| compound | symmetry | case | functional | remark | result |
|---|---|---|---|---|---|
| non-crystalline SiCN hydrogenated to 21 at.% H (cell formula Si46N32C26H28) | - | one H2 molecule, lowest-energy site in one cell, centered 2.16 Å from the nearest atom of the pristine glass, shortest H–H contact 2.15 Å | r²SCAN on r²SCAN+rVV10 geometries | not checked against measurements; the glass is a bond-switching model; for the intact gas, which may also react with the glass | ΔE_sol (free gas → dissolved state, negative if exothermic) -0.06 eV |
| bulk-phase Cu | Fm-3m | etch reaction Cu(s) + 2 HCl(g) + pyridine(g) → CuCl2(py)(g) + H2(g) (py = pyridine) | rev-vdW-DF2//r²SCAN+rVV10 | only r2SCAN+rVV10 has a lab check's verdict | net reaction energy per atom removed 0.15 eV |
| amorphous 10:1:1 indium-gallium-zinc oxide | - | In atom (neighbours O at 2.02, 2.03 and 2.06 Å; H at 1.79 Å; nearest metal Ga at 3.37 Å; 1.79 Å from the defect) at an O vacancy holding one H (charge +1; as H on metal; the missing O was bonded to 3 In; nearest metals In at 1.8 Å, In at 2.2 Å, In at 2.3 Å, In at 3.2 Å and In at 3.6 Å) | r²SCAN ΔSCF | not checked against measurements; a learned potential made the glass; without the cell's charged background, about 0.2 eV higher per unit of positive charge | In 3d chemical shift in binding energy, referenced to the average of all In sites in the defect-free film 0.63 eV |
| an isolated pair of neutral K and Tl atoms | - | lowest electronic state found, relative to the separate atoms | scalar-relativistic PBE0 | not checked against measurements | interaction energy at a separation of 0.7 Å 718.0 eV; interaction energy at a separation of 0.8 Å 434.5 eV; interaction energy at a separation of 0.9 Å 273.6 eV |
| Si(OH)2F-OSi(OH)3(aq) | - | unreacted, with the bond to be attacked shown as a dash | ωB97M-V/SMD//B3LYP-D4 | - | Wiberg bond order (WBO) of the silicon–oxygen bond to the leaving group 0.73; intrinsic atomic orbital partial charge on the central silicon atom 2.04 e; IAO atomic charge on the departing O atom -1.03 e; ε_HOMO -11.588 eV; lowest unoccupied molecular orbital (LUMO) energy (state may be diffuse) 0.460 eV |
| rutile cell of 8 TiO2 formula units in which zirconium replaces 2 of the titanium atoms | - | stress-free P1 structure, single quasirandom configuration, undistorted rutile axes chosen so that a ≤ b | DFT-PBEsol | not checked against measurements | unit-cell edge length a 4.670 Å; b 4.672 Å; cell parameter along the c axis 3.017 Å; formula-unit volume 32.92 Å³; largest deviation of α, β or γ from 90° 0.1 ° |
| gas-phase dissociative attachment (e + Zn(NH2)2 → NH2⁻ + Zn(NH2)) | - | - | ωB97M-V//ωB97X-D3(BJ) | not checked against measurements | thermochemical threshold at 0 K 2.98 eV |
| Ru(0001) with one atom added on the surface | - | reaction Ru* + Hacac(g) → Ru(acac)* + 0.5 H2(g) at the added Ru atom (originally bonded to 3 Ru), surface area of 1.57 nm² per cell | RPBE//r²SCAN+rVV10 | not checked against measurements; its electronic state is in doubt | energy of reaction for ligand uptake -0.65 eV |
| CH2N(ads) → CH2(ads) + N(ads) on the Rh(111) surface | - | - | rev-vdW-DF2 | - | C-N bond length in the transition state (breaking bond) 1.87 Å; imaginary frequency of the transition state (magnitude, rigid slab) 506 cm^-1; net adsorbate charge at the transition state from Bader analysis -0.67 e; ZPE correction to Ea,fwd -0.11 eV |
| aqueous Ge(SiH3)2(OH)-GeH3 | - | before any attack on the bond shown by the dash | B3LYP-D4/C-PCM | - | Ge-Ge bond distance (bond to the leaving group) 2.450 Å |
| gaseous Al(NEt2) | - | name: (diethylamido)aluminium | r²SCAN-D4//ωB97X-D3(BJ) | not checked against measurements | first adiabatic ionization energy 7.34 eV |
| amorphous Si3N4 with 4.3 NH2 and 4.3 NH per nm² | - | reaction [C5H9O2]* + MoO2Cl2 → Cl* + [C5H9O2]MoO2Cl at a full inhibitor layer of pivalic acid (bound by tBuCOOH + NH2* → C5H9O2* + NH3; 3.4 per nm²), 1.16 nm² cell | optB88-vdW//r²SCAN+rVV10 | not checked against measurements; its edge-sharing tetrahedra may be unusually reactive; one patch of a glass that a learned potential made; the by-product is still bonded; the slab has a lower form | reaction energy from separated reactants to an intermediate with the byproduct still bound 0.98 eV |
| amorphous 1:3:2 indium-gallium-zinc oxide | - | O atom (bonded to 3 Ga; 3.01 Å from the defect) at an O vacancy (charge +2; the missing O was bonded to 1 In and 2 Ga; nearest metals Ga at 2.3 Å, In at 2.3 Å, Ga at 2.8 Å, Ga at 3.2 Å and Ga at 3.2 Å) | DFT-r2SCAN | not checked against measurements; a learned potential made the glass; without the cell's charged background, about 0.2 eV higher per unit of positive charge; with the core hole its sign may differ | initial-state O 1s binding energy relative to the average for oxygen in the defect-free film 0.15 eV; initial-state chemical shift of the O 1s XPS binding energy from the same atom's defect-free value 0.20 eV |
| interstitial H in amorphous In-Zn oxide (In:Zn = 1:1) | - | 162-atom sample no. 3 | HSE06 (relaxed in HSE06) | a learned potential made the glass; not checked against measurements; the RPA puts such levels lower in energy | Ec − E(+1/-1) between the ground-state sites of the two charge states (q = -1: hydride only) -1.27 eV; (+1/-1) charge transition level below the conduction band minimum, between the most stable site of each charge state -1.02 eV |
| polar orthorhombic (Pca21) Hf0.5Zr0.5O2 with Si on 6.25% of the cation sites | - | (111) film at -1% biaxial strain, one quasi-random Hf15Zr15Si2O64 cell, uniform polarization reversal with oxygen crossing the cation planes, through Pbcm | r²SCAN+rVV10 | - | transition-state cell volume normalised by the number of cation sites 32.67 Å³; calculated E_gap (at the transition state) 4.4 eV |
| amorphous MoO3 with an OH density of 4.1 nm⁻², as a model of native Mo oxide | - | reaction Mo(cht)(CO)3 → Mo(cht)(CO)2* + CO (Mo(cht)(CO)3 = tricarbonyl(cycloheptatriene)molybdenum), cell footprint 1.46 nm², gas pressure set to 10 Pa | transition-state theory on optB88-vdW//r²SCAN+rVV10 | r2SCAN+rVV10 missed its lab check on sticking probabilities; an electron probably moves on adsorption; an upper limit; from a constrained structure, not a true saddle; one patch of a glass that a learned potential made; with estimated vibrations | Arrhenius activation energy of the reaction from the adsorbed state at 250 °C 0.35 eV; log10 of the surface reaction rate constant relative to the adsorbed state, k in s⁻¹, T = 250 °C 8.5 |
| antipolar HfO2 (orthorhombic, Pbca, No. 61) with cation-site occupancies of 3.12% Gd and 3.12% Sc and a compensating O-site vacancy fraction of 1.56% | - | stress-free, Hf30GdScO63 SQS supercell, one configuration | HSE06 on r²SCAN+rVV10 geometries | not checked against measurements; 4f levels left out | highest occupied level relative to that of the polar Pca2_1 phase, aligned at the anions -0.12 eV; conduction band minimum relative to that of the polar Pca21 phase (aligned at the anions) 0.31 eV |
| isolated Al adatom on an (331)-oriented fcc Al surface | - | non-reconstructed surface | PBEsol + transition-state theory with r²SCAN vibrations | the same calculation in r2SCAN missed its lab check | base-10 logarithm of the defect diffusion coefficient (cm²/s) parallel to [-110] at 300 °C -6.1; log10 of the surface diffusion coefficient for mass transport times layer thickness, δD_s in cm³/s, along [-110] at 100 °C -19.4; log10 of the surface diffusion coefficient for mass transport times layer thickness, δD_s in cm³/s, along [-110] at 300 °C -16.1; log10 of the surface diffusion coefficient for mass transport times layer thickness, δD_s in cm³/s, along [-110] at 400 °C -15.2 |
| α-cristobalite SiO2(101) with 4.9 Q³ silanols/nm² | - | Mo atom (in Cl3HMoS; bonded to 3 Cl and S, and to O of the surface) of the adsorbed product of the step O-MoCl4* + H2S → O-MoCl3(SH)* + HCl (earlier: MoCl5 binds at O-H and loses Cl as HCl), adsorbed at a surface density of 0.61 × 10¹⁴ per cm² | PBEsol ΔSCF on r²SCAN+rVV10 geometries | its lab check passed, but had no case like this; its calibration, in a metal, may not carry over; the product may have lower forms; less sure, as electrons probably drifted into a level that the hole pulls down; about the mean of a spin-split line; functionals disagree widely; less sure for a transition metal in a compound | Mo 3d5/2 binding energy (referenced to the vacuum level of the adsorbate-free surface, calibrated to one measured line) 237.60 eV |
| O vacancy near the amorphous Al2O3/amorphous InGa3Zn2O8 interface | - | distance to interface 1 = 1.2 Å, in a-Al2O3, nearest neighbors 2 × Al, 1 × Ga | DFT-HSE06 | one site in one model | net spin moment, q = +2 0.00 μB; minimum Al-Ga distance across the vacancy (q = +2) 3.08 Å |
| ZnO (zinc oxide) | - | Zn-site Mg, uncharged defects, mean over crystal directions | PBEsol (partly with r²SCAN force constants) + T-matrix and Boltzmann transport | the same calculation in r2SCAN missed its lab check | κ_lat(300 K) at a defect concentration of 1×10¹⁷ cm⁻³ 46.4 W/m-K; κL at 300 K with 1 × 10¹⁸ defects/cm³ 46.3 W/m-K; lattice thermal conductivity at 300 K for a defect concentration of 1 × 10¹⁹ cm⁻³ 45.9 W/m-K; κph (T = 300 K, N_def = 1 × 10²⁰ cm⁻³) 42.1 W/m-K; κL at 300 K with 1 × 10²¹ defects/cm³ 27.1 W/m-K |
| the reaction SiH4* → SiH3* + H* on Si-terminated C54-TiSi2(111) precovered with 10.3 Cl per nm² | - | 1.36 nm² cell | optB88-vdW//rev-vdW-DF2 | not checked against measurements; the surface itself rearranges; the layer rearranges into a lower form than its reference; an adsorbed state may be short-lived; the layer has a lower arrangement that the search missed; may include a further rebuilding of the surface | energy change of the surface reaction, each species adsorbed on its own 0.29 eV |
| MoSi2 (molybdenum disilicide) | I4/mmm | freestanding 0.68-nm-thick (110)-oriented thin film, 3 monolayers, 300 K, transport along [1-10] | DFT-r2SCAN | not checked against measurements | ballistic conductance per unit width G/W 5.72 G₀/nm; ballistic conductance per unit cross-sectional area 0.652 ×10¹⁵ S/m²; (G_bal/A)/(G_bal/A)_bulk 5.80; σ/σ_bulk (same constant τ) 4.65 |
| first transition state for Hf–O bond cleavage in Hf(OH)3-OHf(OH)3 (HfO2 cluster model) by H3PO4 in water | - | 3 further explicit waters, etchant at 1 mol/L, a path on which the metal first binds the new group; at this point: Hf-O forms | B3LYP-D4/C-PCM | - | Hf(central)–O(leaving) bond length 2.180 Å; imag. freq. (abs. value) 74 cm^-1; d(Hf–O) of the forming bond 2.984 Å; forming bond–leaving group bond angle 78 ° |